First-principles data

Formula	System	Theory	Remark	Result
an O vacancy with added 2 F near the interface of orthorhombic HfO2(100) on amorphous SiO2	0.7 Å into the orthorhombic HfO2 from interface 1	hybrid DFT (HSE06)	one site in one model	M_tot (spin) for charge state +1 1 Bohr magnetons; Hirshfeld spin moment of the O atom carrying the most spin, charge state +1 0.88 Bohr magnetons
near-interfacial V_O in an amorphous La2O3/SiO2 bilayer, both layers amorphous	a-La2O3 side, 3.1 Å from interface 1, site with 4 La nearest neighbors	hybrid DFT (HSE06)	one site in one model; a charge may be bound only by the small cell	M_tot (spin) for charge state -1 1 Bohr magnetons; R_min(La-La) across the vacancy (charge -1) 3.81 Å; Hirshfeld spin moment of the La atom carrying the most spin, charge state -1 0.28 Bohr magnetons
vacant O site with 2 N occupying 2 adjacent O sites, near the amorphous SiO2/amorphous InGaZnO4 interface	at a depth of 0.3 Å in amorphous SiO2 from interface 1	hybrid DFT (HSE06)	one site in one model; the defect moves or rebonds away from this site	M_tot (spin) for charge state +1 1 Bohr magnetons; Hirshfeld spin moment of the N atom carrying the most spin, charge state +1 0.76 Bohr magnetons
Al vacancy in the interfacial region of pseudomorphic Al0.25Ga0.75N on GaN(0001)	Ga-polar (0001) GaN/Al0.25Ga0.75N interface 1, 1.6 Å into the Al0.25Ga0.75N, site with 4 N bonds	hybrid DFT (HSE06)	one site in one model; the defect moves or rebonds away from this site	M_tot (spin) for charge state +2 1 Bohr magnetons; R_min(N-N) across the vacancy (charge +2) 1.41 Å; Hirshfeld spin moment of the N atom carrying the most spin, charge state +2 0.42 Bohr magnetons
substitutional In on an Hf site near the amorphous HfO2/amorphous In3GaZn2O8 interface	a-HfO2 side, 5.6 Å from interface 2, site with 6 O nearest neighbors	hybrid DFT (HSE06)	one site in one model	M_tot (spin) for charge state 0 1 Bohr magnetons; minimum bond length at the In atom (In–O bond), charge state 0 2.047 Å; IAO charge of the In atom, charge state 0 1.19 e; Hirshfeld spin moment of the O atom carrying the most spin, charge state 0 0.80 Bohr magnetons
carbon vacancy near the interface of SiO2 with the two polar faces of 4H-SiC in model 3	3.8 Å from the SiO2/4H-SiC(0001) interface (Si face, interface 1), on the SiC side, site bonded to 4 Si	hybrid DFT (HSE06)	one site in one model	M_tot (spin) for charge state +1 1 Bohr magnetons; R_min(Si-Si) across the vacancy (charge +1) 2.93 Å; Hirshfeld spin moment of the Si atom carrying the most spin, charge state +1 0.18 Bohr magnetons
an O dangling bond (backed by one Al) with added H near the interface of amorphous Al2O3 on monolayer WSe2	1.0 Å into the amorphous Al2O3 from interface 2	HSE06+D3(BJ)	one site in one model	M_tot (spin) for charge state 0 0.00 Bohr magnetons
substitutional Zn on an Al site near the amorphous Al2O3/amorphous InGaZn4O7 interface	a-Al2O3 side, 1.9 Å from interface 2, site with 5 O nearest neighbors	hybrid DFT (HSE06)	one site in one model	M_tot (spin) for charge state 0 1 Bohr magnetons; minimum bond length at the Zn atom (Zn–O bond), charge state 0 1.938 Å; IAO charge of the Zn atom, charge state 0 1.53 e; Hirshfeld spin moment of the O atom carrying the most spin, charge state 0 0.53 Bohr magnetons
O vacancy in the near-interface region of amorphous Al2O3 on a single MoS2 layer	a-Al2O3 side, 5.3 Å from interface 2, site with 3 Al nearest neighbors	HSE06+D3(BJ)	one site in one model	M_tot (spin) for charge state 0 0.00 Bohr magnetons; R_min(Al-Al) across the vacancy (charge 0) 2.82 Å
substitutional N on an O site near the amorphous HfO2/amorphous InGaZn4O7 interface	d = 1.9 Å from interface 2 into a-InGaZn4O7, first shell 1 Ga / 1 In / 2 Zn	hybrid DFT (HSE06)	one site in one model	M_tot (spin) for charge state +1 0.00 Bohr magnetons; minimum bond length at the N atom (N–O bond), charge state +1 1.565 Å; IAO charge of the N atom, charge state +1 -0.92 e
H_i near the SiO2/Al0.25Ga0.75N interfaces (polar faces of Al0.25Ga0.75N)	3.4 Å into the Al0.25Ga0.75N from interface 1, the metal face, (0001), of Al0.25Ga0.75N against SiO2, bonded to 1 N at charge +1, bonded to 2 Al + 1 Ga at charge -1	hybrid DFT (HSE06)	one site in one model; its depth differs with its charge	M_tot (spin) for charge state +1 0.00 Bohr magnetons; minimum bond length at the H atom (H–N bond), charge state +1 1.014 Å; IAO charge of the H atom, charge state +1 0.25 e
W on Si's site near the interface of pseudomorphic Si0.75Ge0.25 on Si(001)	2.0 Å into the Si from interface 1, at a site bonded to 4 Si	hybrid DFT (HSE06)	one site in one model	M_tot (spin) for charge state -1 1 Bohr magnetons; minimum bond length at the W atom (W–Si bond), charge state -1 2.407 Å; IAO charge of the W atom, charge state -1 0.19 e; Hirshfeld spin moment of the W atom carrying the most spin, charge state -1 0.82 Bohr magnetons
rhenium atom replacing indium in a free-standing InSe monolayer	-	hybrid DFT (HSE06)	such sites, shapes and spins missed their lab check	total spin magnetization for charge state 0 4 Bohr magnetons; Re–Se bond length to the nearest neighbor (q = 0) 2.47 Å; Bader partial charge on the Re atom, cell charge 0 0.55 e; total spin magnetization for charge state -1 5 Bohr magnetons; Re–Se bond length to the nearest neighbor (q = -1) 2.58 Å; Bader partial charge on the Re atom, cell charge -1 0.47 e
oxygen interstitial near the heterointerface of an amorphous HfO2 film on amorphous Al2O3	0.9 Å inside a-Al2O3 from interface 2, coordinated by 2 O (q = +2) or by 2 Al and 2 Hf (q = -2)	hybrid DFT (HSE06)	one site in one model; the defect moves or rebonds away from this site	M_tot (spin) for charge state -1 1 Bohr magnetons; minimum bond length at the O atom (O–Al bond), charge state -1 1.754 Å; IAO charge of the O atom, charge state -1 -0.83 e; Hirshfeld spin moment of the O atom carrying the most spin, charge state -1 0.51 Bohr magnetons
H interstitial near where Al2O3 meets the (0001) face of Al0.25Ga0.75N	interface 2: Al2O3 on the (000-1) N-terminated face of Al0.25Ga0.75N, site 0.9 Å into the Al0.25Ga0.75N, bonded to 1 N at q = +1, to 2 Al at q = -1	hybrid DFT (HSE06)	one site in one model; its depth differs with its charge	M_tot (spin) for charge state -1 0.00 Bohr magnetons; minimum bond length at the H atom (H–Al bond), charge state -1 1.767 Å; IAO charge of the H atom, charge state -1 -0.29 e
substitutional carbon (C_O) with additional hydrogen near the a-HfO2/a-InGa3Zn2O8 heterointerface	at a depth of 1.9 Å in amorphous InGa3Zn2O8 from interface 1	hybrid DFT (HSE06)	one site in one model	M_tot (spin) for charge state +1 0.00 Bohr magnetons
N on O's site with added H near the interface of amorphous Al2O3 on β-Ga2O3(-201)	3.3 Å deep, β-Ga2O3 side of interface 1	hybrid DFT (HSE06)	one site in one model; the passivant doesn't stay bonded at the defect	M_tot (spin) for charge state +5 1 Bohr magnetons; Hirshfeld spin moment of the N atom carrying the most spin, charge state +5 0.52 Bohr magnetons
one N atom on free-standing monolayer h-BN with a 21.8° tilt grain boundary of pentagons and heptagons containing B–B bonds	arriving from underneath, at its landing site on the relaxed, face-asymmetric defect	RPBE-D3(0) on r2SCAN+rVV10 geometries	-	magnetic moment from the integrated net spin density 1 Bohr magnetons
oxygen interstitial (O_i) in the vicinity of the Al2O3–4H-SiC(0001) interface	0.4 Å into the amorphous Al2O3 from interface 2, the C face, (000-1), of 4H-SiC against Al2O3, bonded to 1 C + 2 Si at charge +2, bonded to 1 Al + 1 C at charge -2	hybrid DFT (HSE06)	one site in one model	M_tot (spin) for charge state +1 1 Bohr magnetons; minimum bond length at the O atom (O–C bond), charge state +1 1.316 Å; IAO charge of the O atom, charge state +1 -0.54 e; Hirshfeld spin moment of the C atom carrying the most spin, charge state +1 0.22 Bohr magnetons
substitutional carbon (C_O) with additional hydrogen near the a-Al2O3/a-InGa3Zn2O8 heterointerface	at a depth of 5.9 Å in amorphous InGa3Zn2O8 from interface 1	hybrid DFT (HSE06)	one site in one model	M_tot (spin) for charge state +1 0.00 Bohr magnetons
near-interface Si dangling bond (back-bonds: 2 Si, 1 O) + S, HfO2/SiO2/Si(001)	0.5 Å deep in Si, interface 4, bottom Si(001)/SiO2 interface	hybrid DFT (HSE06)	one site in one model; the passivant also bonds to other atoms; its rebonding leaves an atom further out short of a bond	M_tot (spin) for charge state +1 0.00 Bohr magnetons; minimum bond length at the S atom (S–Si bond), charge state +1 2.144 Å; IAO charge of the S atom, charge state +1 -0.39 e
O interstitial near where Al2SiO5 meets the (0001) face of GaN	1.3 Å into the GaN from interface 2, the N face, (000-1), of GaN against Al2SiO5, bonded to 4 Ga at charge +2, bonded to 3 Ga at charge -2	hybrid DFT (HSE06)	one site in one model	M_tot (spin) for charge state -2 0.00 Bohr magnetons; minimum bond length at the O atom (O–Ga bond), charge state -2 1.852 Å; IAO charge of the O atom, charge state -2 -0.76 e
O vacancy with added N near the amorphous La2O3/amorphous HfO2 interface	at a depth of 0.5 Å in amorphous HfO2 from interface 1	hybrid DFT (HSE06)	one site in one model	M_tot (spin) for charge state +1 0.00 Bohr magnetons; minimum bond length at the N atom (N–O bond), charge state +1 1.506 Å; IAO charge of the N atom, charge state +1 -0.52 e
a Ge dangling bond (backed by two Si and one Ge) with added OH near the interface of SiO2 on relaxed Si0.25Ge0.75(001)	0.9 Å into the Si0.25Ge0.75 from interface 1	hybrid DFT (HSE06)	one site in one model; the passivant also bonds to other atoms; its rebonding leaves an atom further out short of a bond	M_tot (spin) for charge state +1 1 Bohr magnetons; Hirshfeld spin moment of the Ge atom carrying the most spin, charge state +1 0.53 Bohr magnetons
substitutional Bi on the Mo site in freestanding 2H-MoTe2 monolayer	-	hybrid DFT (HSE06)	may be a broken-symmetry spin state; such sites, shapes and spins missed their lab check	total spin magnetization for charge state -2 1 Bohr magnetons
near-interfacial C_i defect in a SiO2/Si3N4 stack	1.3 Å into the amorphous SiO2 from interface 2, bonded to 1 N + 1 O + 1 Si at charge +2, bonded to 1 O + 2 Si at charge -2	hybrid DFT (HSE06)	one site in one model	M_tot (spin) for charge state -2 0.00 Bohr magnetons; minimum bond length at the C atom (C–O bond), charge state -2 1.442 Å; IAO charge of the C atom, charge state -2 -0.84 e
interstitial O near the interface of Si2N2O on Si(001)	1.8 Å into the Si from interface 2, bonded to 2 Si at charge 0, bonded to 2 Si at charge -2	hybrid DFT (HSE06)	one site in one model	M_tot (spin) for charge state -1 1 Bohr magnetons; minimum bond length at the O atom (O–Si bond), charge state -1 1.695 Å; IAO charge of the O atom, charge state -1 -0.93 e; Hirshfeld spin moment of the Si atom carrying the most spin, charge state -1 0.18 Bohr magnetons
near-interfacial V_O in an amorphous ZrO2/SiO2 bilayer, both layers amorphous	a-ZrO2 side, 5.7 Å from interface 2, site with 3 Zr nearest neighbors	hybrid DFT (HSE06)	one site in one model	M_tot (spin) for charge state +1 1 Bohr magnetons; R_min(Zr-Zr) across the vacancy (charge +1) 3.28 Å; Hirshfeld spin moment of the Zr atom carrying the most spin, charge state +1 0.40 Bohr magnetons
interstitial O near the interface of amorphous Al2O3 on amorphous In3GaZn2O8	3.6 Å into the amorphous Al2O3 from interface 1, bonded to 1 Al + 1 In + 1 O at charge +1, bonded to 3 Al at charge -2	hybrid DFT (HSE06)	one site in one model	M_tot (spin) for charge state -1 1 Bohr magnetons; minimum bond length at the O atom (O–Al bond), charge state -1 1.867 Å; IAO charge of the O atom, charge state -1 -0.56 e; Hirshfeld spin moment of the O atom carrying the most spin, charge state -1 0.68 Bohr magnetons
interstitial H near the interface of SiO2 on relaxed Si0.75Ge0.25(001)	8.6 Å deep in Si0.75Ge0.25 from interface 1, bonded to 2 Si in the +1 charge state and to 1 Si in the -1 state	hybrid DFT (HSE06)	one site in one model	M_tot (spin) for charge state +1 0.00 Bohr magnetons; minimum bond length at the H atom (H–Si bond), charge state +1 1.593 Å; IAO charge of the H atom, charge state +1 -0.14 e
a P vacancy near the interface of pseudomorphic In0.5Ga0.5As on InP(001)	2.3 Å into the InP from interface 1, at a site bonded to 4 In	hybrid DFT (HSE06)	one site in one model	M_tot (spin) for charge state -1 0.00 Bohr magnetons; R_min(In-In) across the vacancy (charge -1) 3.08 Å
one B atom on free-standing single-layer 1H-MoS2 bearing one top-face O-for-S substitution	landing site when arriving from above	RPBE-D3(0) on r2SCAN+rVV10 geometries	bonds of the sheet break open	magnetic moment from the integrated net spin density 1 Bohr magnetons